First-principles data

monoclinic zirconium oxide (P21/c, no. 14), (Ga_{Zr}–Si_{Zr}) defect complex, charge 0, spin 1/2, about C1 symmetry, nucleus: Zr with 7 O at 2.04 to 2.36 Å, 2.16 Å from the atom with the most spin
functional: DD-PBE0 on HSE06 geometries
remark: a lower, rearranged state exists; the isotropic part is numerically unsure by about 3 MHz; the isotropic part lacks core polarization
isotropic ⁹¹Zr hyperfine coupling a: 7.88 MHz